First-principles data

At the DFT (PBE) level, Al8C3Ge3 [Cm] shows a mean bond length at the Ge site for 4-fold coordination of 2.567 Å.
According to DFT (PBEsol), MgGe3O4 [P21/m] has a mean bond length at the Ge site for 4-fold coordination of 2.081 Å.
At the DFT (PBE) level, SiGe2N4 [P21/m] shows a mean bond length at the Ge site for 4-fold coordination of 1.851 Å and a mean bond length at the Si site for 4-fold coordination of 1.759 Å.
According to r2SCAN meta-GGA, Ge3SiO8 [C2] has a mean bond length at the Ge site for 4-fold coordination of 1.745 Å.
At the DFT (PBEsol) level, ScSiGeNbTe8 [Cm] shows a mean bond length at the Ge site for 4-fold coordination of 2.689 Å and a mean bond length at the Si site for 4-fold coordination of 2.663 Å.
At the DFT (PBE) level, SnGeSi2O8 [C2] (remark: doubtful) shows a mean bond length at the Ge site for 4-fold coordination of 1.770 Å.
At the DFT (PBE) level, Mg2Zn2SiGeO8 [Imm2] shows a mean bond length at the Ge site for 4-fold coordination of 1.796 Å.
At the DFT (PBEsol) level, SnGeSi6O16 [C2] shows a mean bond length at the Ge site for 4-fold coordination of 1.746 Å and a mean bond length at the Sn site for 4-fold coordination of 1.936 Å.
At the DFT (PBE) level, Si7Ge3CSn3 [Cm] shows a mean bond length at the Ge site for 4-fold coordination of 2.435 Å and a mean bond length at the C site for 4-fold coordination of 2.163 Å.
According to DFT (PBEsol), PtAuSn6Ge2 [P1] has a mean bond length at the Ge site for 4-fold coordination of 2.771 Å.
At the DFT (PBE) level, Si2SnGe [Pm] shows a mean bond length at the Ge site for 4-fold coordination of 2.520 Å and a mean bond length at the Sn site for 4-fold coordination of 2.626 Å.
At the DFT (PBE) level, YInGe2O7 [C2] shows a mean bond length at the Ge site for 4-fold coordination of 1.776 Å.
According to DFT (PBE), SnGeO4 [C2] has a mean bond length at the Ge site for 4-fold coordination of 1.768 Å.
At the DFT (PBEsol) level, SnGeSi4O12 [C2] shows a mean bond length at the Ge site for 4-fold coordination of 1.743 Å and a mean bond length at the Sn site for 4-fold coordination of 1.938 Å.
According to DFT (PBE), Hf2GeSi3N8 [Cm] has a mean bond length at the Ge site for 4-fold coordination of 1.999 Å and a mean bond length at the Hf site for 4-fold coordination of 2.101 Å.
According to DFT (PBE), TiGe2O6 [C2] has a mean bond length at the Ge site for 4-fold coordination of 1.765 Å and a mean bond length at the Ti site for 4-fold coordination of 1.817 Å.